Simulation summary

- Al-substituting Si at the [001] symmetric tilt Σ5 (310) grain boundary in CsCl-type NiAl, Al-site substitution at the site of greatest compression, GB area per solute 0.78 nm²: r²SCAN (remark: not checked against measurements) segregation energy relative to a substitutional site in bulk NiAl (negative = favorable segregation) -0.22 eV